Computed values

a-Ga-Zn-O (cation ratio Ga:Zn = 2:1), O atom (bonded to 3 Ga; 3.32 Å from the defect) at interstitial H (charge -1; as a hydroxyl; nearest metals Ga at 2.3 Å, Zn at 2.5 Å, Ga at 2.7 Å, Zn at 2.8 Å and Ga at 2.9 Å); HSE06 on r2SCAN geometries (remark: such values missed their lab check; a learned potential made the glass; metals trap two of the electrons); ¹⁷O C_Q: 5.84 MHz
Si$_{0.5}$Ge$_{0.5}$(100), with OH on each dimer's Si and H on its Ge, on alternate sides of the row, band of the antisymmetric Hf-N stretch of N bonded to two C and Hf (mixed with the rock of CH3 bonded to N; symmetric N-C stretch of CH3 bonded to N; 2 modes per cell) at the reacting site after the step O-H* + Hf(NMe2)4 → O-Hf(NMe2)3* + HNMe2, 1.2 nm² cell; r2SCAN+rVV10 (remark: one random arrangement of the alloy; the product may have lower forms); intensity-weighted band center in the harmonic approximation: 542 1/cm; harmonic frequency with H replaced by D: 482 1/cm